SnPbSSe in P3m1, superlattice with a 1 + 1 repeat; PBEsol; density: 6.761 g/cm³; mean distance to the nearest neighbour: 2.859 Å; lattice constant a: 4.071 Å; lattice constant c: 7.476 Å; mean distance from Pb to its 6 nearest neighbours: 3.039 Å; mean distance from Sn to its 6 nearest neighbours: 2.980 Å